First-principles data

With detailed balance with unit sticking on RPBE//rev-vdW-DF2, we obtain for BHBr2 adsorbed on Mo(111) (remark: the same calculation in rev-vdW-DF2 missed its lab check on binding energies) a log10 of the desorption rate constant in s⁻¹ (200 °C) of -3.8, a log10 of the desorption rate constant in s⁻¹ (300 °C) of -0.3 and a log10 of the desorption rate constant in s⁻¹ (400 °C) of 2.2.